Calculated properties

| Compound | Space group | Case | Theory | Remark | Heat of formation [eV/atom] |
|---|---|---|---|---|---|
| Hf2BC3 | #44 | - | mBEEF | doubtful: it includes the strain energy of another functional's geometry | -0.10 |
| YBi3O4Se2 | #38 | - | r2SCAN+rVV10 | - | -1.69 |
| V3Mo4 | #139 | - | r2SCAN+SOC | doubtful: it includes the strain energy of another functional's geometry | -0.14 |
| Mg6ZnInGa | #190 | - | LDA | - | -0.12 |
| Cs2AgNbS4 | #70 | - | PET-MAD-S 1.6+D3(BJ) (machine-learned potential) | - | -1.29 |
| GeSSe | #14 | - | r2SCAN+D3(BJ) | doubtful: it includes the strain energy of another functional's geometry | -0.38 |
| Hf2TaSSe5 | Cm | sheet, 1 layer | HSE06+D3(BJ) | doubtful: it includes the strain energy of another functional's geometry | -1.17 |
| Sc4ZnC2Bi | P-6m2 | - | PBEsol | - | -0.55 |
| Ti3InAl2 | P4/mmm | - | vdW-DF3-opt1 | doubtful: it includes the strain energy of another functional's geometry | -0.34 |
| Zr2Co2Al | #127 | - | LDA | doubtful: it includes the strain energy of another functional's geometry | -0.46 |
| HgZn2Te3 | P3m1 | - | PET-OMat-S (machine-learned potential) | - | -0.35 |
| MgAg2SnTe2Se2 | #42 | - | LAK | doubtful: it includes the strain energy of another functional's geometry | -0.47 |